DFT results

Task: estimate the r2SCAN result for As on Ga's site next to interstitial H in zinc-blende GaAs (F-43m) (charge +1, atom: As with 1 H at 1.53 Å, 3 Ga at 2.45 to 2.46 Å and 1 As at 3.05 Å, 1.5 Å from the defect).
Answer: net Bader charge on As in the ground state -0.24 e and Δq_Bader(As) relative to the pristine bulk 0.43 e